Task: estimate the DFT-r2SCAN result for Cd₆S₅Se (No. 160) (at 0.5 GPa).
Answer: harmonic average of the effective mass of holes over crystal directions 0.433 mₑ

Q: What does DFT (LDA) give for Ca2MgTe3 (Immm)?
A: The harmonic average of the effective mass of holes over crystal directions is 0.320 mₑ, the G_H is 28.06 GPa, the E_VRH is 70.39 GPa, the Poisson's ratio (Hill) is 0.255 and the polycrystalline longitudinal sound velocity is 4.247 km/s.

Q: What does HSE06+D3(BJ) give for C6H7N3O3 (P21/c) (-0.8% biaxial strain in the (001) plane) (remark: doubtful)?
A: The harmonic average of the effective mass of holes over crystal directions is 5.292 mₑ.

Task: estimate the PBEsol+D3 result for GaAgS₂ (No. 166).
Answer: harmonic average of the effective mass of holes over crystal directions 0.577 mₑ

Q: What does HSE06+D3 give for Sn4H6Cl10Ge4 (P-1) (remark: doubtful)?
A: The harmonic average of the effective mass of holes over crystal directions is 3.575 mₑ.

Q: What does DFT-PBEsol give for Cd₄PbS₃Se₂ (No. 160)?
A: The harmonic average of the effective mass of holes over crystal directions is 0.372 mₑ.

Q: What does r2SCAN+D4 give for HgO (P3221) (remark: doubtful)?
A: The harmonic average of the effective mass of holes over crystal directions is 1.840 mₑ.

Task: estimate the rev-vdW-DF2 result for ordered In₀.₈₇₅Ga₀.₁₂₅Se₀.₅S₀.₅ (No. 156) (-1.5% biaxial strain in the (0001) plane).
Answer: harmonic average of the effective mass of holes over crystal directions 0.240 mₑ, strain-induced change in total energy 3.428 meV/atom and average in-plane normal stress (+ tensile, − compressive) -1.307 GPa

Task: estimate the DFT-r2SCAN result for Sb7O5F11 (C2) (at 7.5 GPa).
Answer: harmonic average of the effective mass of holes over crystal directions 4.936 mₑ

Task: estimate the DFT-r2SCAN result for In₂YRbBr₆ (No. 146) (on the lattice of RbYIn2Cl6) (remark: doubtful: it relaxed to a cell whose proportions differ from the given one's by over 8%).
Answer: harmonic average of the effective mass of holes over crystal directions 1.620 mₑ

Task: estimate the DFT (LDA) result for ordered In₀.₈Al₀.₂P₀.₄As₀.₆ (No. 160) (remark: doubtful: the gap is so narrow that the bands may be inverted).
Answer: harmonic average of the effective mass of holes over crystal directions 0.068 mₑ

Q: What does DFT-r2SCAN give for Zn2CdPb4STe6 (Cm) (on the lattice of Zn2CdHg4STe6)?
A: The harmonic average of the effective mass of holes over crystal directions is 0.608 mₑ.